First-principles data

* Cu2Sb-type MnAlGe, Pd replacing Mn, 1 in 8: DFT (r2SCAN) substitution energy -0.10 eV
* PbZrO3 (Imma), Sc replacing Zr, 1 in 6: r2SCAN+rVV10 substitution energy 2.15 eV
* SrPdP (P213): DFT (r2SCAN) calculated bandgap 0.00 eV
* Ta3Ru4Cu (Pmmm), neutral missing Cu atom, 32-atom cell, from the pure elements: DFT-PBEsol defect formation energy 1.88 eV